DFT results

1. Ta3Mo5C4N4 (space group Cm): DFT (PBEsol) DOS within ~0.4 eV of EF 0.308 states/eV per atom
2. Sc4Ge2N (space group I4/mmm): HSE03 DOS within ~0.4 eV of EF 0.598 states/eV per atom
3. FeRh6Pt (space group P4/mmm), substitutional Os on the Fe site, on 1 of 4 sublattice sites: DFT (r2SCAN) DOS within ~0.4 eV of EF 1.177 states/eV per atom, DOS spin polarization near EF 1.64 %, total magnetic moment per cell 3.867 μB, largest on-site spin moment 3.407 μB
4. Hf2Zr5C7 (space group R-3m), neutral Hf vacancy, periodic cell with 42 atoms: DFT (r2SCAN) DOS within ~0.4 eV of EF 0.257 states/eV per atom
5. W3Mo2Ge2Si8 (space group C2/m), substitutional In on the Ge site, on 1 of 6 sublattice sites: r2SCAN+SOC DOS within ~0.4 eV of EF 0.168 states/eV per atom
6. Zr4Cd2O (space group P-1): DFT (PBEsol) DOS within ~0.4 eV of EF 0.805 states/eV per atom
7. Y2CoPdC (space group C2/m): DFT (r2SCAN) DOS within ~0.4 eV of EF 0.464 states/eV per atom
8. Hf2TiNbSi8 (space group C222), neutral Hf-on-Si antisite (next to 3 Hf, 1 Nb, 9 Si and 1 Ti), periodic cell with 36 atoms: optPBE-vdW DOS within ~0.4 eV of EF 0.349 states/eV per atom
9. ScPd14Au (space group P4/mmm), neutral Pd vacancy (site 2 of 5), periodic cell with 32 atoms: AM05 DOS within ~0.4 eV of EF 1.298 states/eV per atom
10. Nb2RhAu2 (space group Immm), neutral Rh vacancy, periodic cell with 35 atoms: hybrid DFT (HSE06) DOS within ~0.4 eV of EF 0.618 states/eV per atom
11. Sr2BiF2 (space group I4/mmm), neutral interstitial Bi, periodic cell with 25 atoms: AM05 DOS within ~0.4 eV of EF 0.173 states/eV per atom
12. SrCa6Mg2 (space group P4/mmm), neutral Sr vacancy, periodic cell with 36 atoms: BEEF-vdW DOS within ~0.4 eV of EF 1.150 states/eV per atom